Simulation summary

Task: estimate the PBEsol+DMFT at 600 K with a fixed double counting, paramagnetic result for Co3Ga (P63/mmc) (double counting: fixed, bands: pbesol, kelvin: 600).
Answer: PM-state E_gap (DMFT) 0.0 eV, mass enhancement m*/m from DFT+DMFT 2.18, linear specific-heat coefficient γ (DMFT, per f.u.) 46.4 mJ/(mol K²), largest PM-state long-lived site magnetic moment along one axis calculated with DMFT 0.70 Bohr magnetons and largest DMFT instantaneous on-site magnetic moment (z component) 1.56 Bohr magnetons

Task: estimate the PBEsol+DMFT at 600 K with a fixed double counting, paramagnetic result for Cu4VSe4 (P-43m) (double counting: fixed, bands: pbesol, kelvin: 600).
Answer: PM-state E_gap (DMFT) 0.0 eV, mass enhancement m*/m from DFT+DMFT 1.72, linear specific-heat coefficient γ (DMFT, per f.u.) 48.2 mJ/(mol K²), largest PM-state long-lived site magnetic moment along one axis calculated with DMFT 1.15 Bohr magnetons and largest DMFT instantaneous on-site magnetic moment (z component) 2.13 Bohr magnetons

Experimentally, PdSi (Pnma) has a band gap of 0 eV (B31, a metal, no gap).
Task: estimate the PBEsol+DMFT at 600 K with a fixed double counting, paramagnetic result for orthorhombic PdSi.
Answer: PM-state E_gap (DMFT) 0.0 eV, mass enhancement m*/m from DFT+DMFT 1.00, linear specific-heat coefficient γ (DMFT, per f.u.) 1.1 mJ/(mol K²), largest DMFT instantaneous on-site magnetic moment (z component) 0.77 Bohr magnetons and largest PM-state long-lived site magnetic moment along one axis calculated with DMFT 0.00 Bohr magnetons

Task: estimate the PBEsol+DMFT at 600 K with a fixed double counting, paramagnetic result for LiMnAl2 (Fm-3m) (double counting: fixed, bands: pbesol, kelvin: 600).
Answer: PM-state E_gap (DMFT) 0.0 eV, long-lived local magnetic moment (DMFT) 2.57 Bohr magnetons and largest DMFT instantaneous on-site magnetic moment (z component) 2.93 Bohr magnetons

Q: What does PBEsol+DMFT at 600 K with a fixed double counting, paramagnetic give for Fe5Ga2Al (I4/mmm)?
A: The PM-state E_gap (DMFT) is 0.0 eV, the largest DMFT instantaneous on-site magnetic moment (z component) is 2.58 Bohr magnetons and the largest PM-state long-lived site magnetic moment along one axis calculated with DMFT is 2.27 Bohr magnetons.

Task: estimate the PBEsol+DMFT at 600 K with a fixed double counting, paramagnetic result for BaCo2AsP (I4mm) (double counting: fixed, bands: pbesol, kelvin: 600).
Answer: PM-state E_gap (DMFT) 0.0 eV, mass enhancement m*/m from DFT+DMFT 1.43, linear specific-heat coefficient γ (DMFT, per f.u.) 20.9 mJ/(mol K²), largest PM-state long-lived site magnetic moment along one axis calculated with DMFT 0.28 Bohr magnetons and largest DMFT instantaneous on-site magnetic moment (z component) 1.42 Bohr magnetons

Q: What does PBEsol+DMFT at 600 K, paramagnetic give for Rh2RuO6 (P42/mnm) (double counting: following, bands: pbesol, kelvin: 600)?
A: The PM-state E_gap (DMFT) is 0.0 eV, the largest PM-state long-lived site magnetic moment along one axis calculated with DMFT is 1.90 Bohr magnetons and the largest DMFT instantaneous on-site magnetic moment (z component) is 2.38 Bohr magnetons.

Q: What does PBEsol+DMFT at 600 K with a fixed double counting, paramagnetic give for Nb2Fe3Si (P63/mmc) (double counting: fixed, bands: pbesol, kelvin: 600)?
A: The PM-state E_gap (DMFT) is 0.0 eV, the mass enhancement m*/m from DFT+DMFT is 2.33, the linear specific-heat coefficient γ (DMFT, per f.u.) is 65.5 mJ/(mol K²), the largest PM-state long-lived site magnetic moment along one axis calculated with DMFT is 0.99 Bohr magnetons and the largest DMFT instantaneous on-site magnetic moment (z component) is 2.00 Bohr magnetons.